DFT results

When FePd4Co3Pt (Cm) is calculated with r²SCAN, the calculated energy gap is 0.00 eV.
When a (110)-oriented surface of Ga2SnTe (I-42d) (film 13.1 angstroms in thickness) is calculated with PBEsol, the γ_surf is 0.49 J/m^2.
We ran OFR2 on a V(Ni)[0] center in ScNi2Zn (P4/mmm) (32-atom simulation cell) and found that its mean density of states in a window of roughly ±0.4 eV centred on EF is 0.452 states/eV per atom.
When a V(Zn)[0] center (site 3 of 7) in MgZn7S7Te (P1) (32-atom simulation cell) is calculated with PBEsol, the calculated largest energy gap near the Fermi level is 0.670 eV and the calculated E_gap (HOMO-LUMO) is 0.670 eV.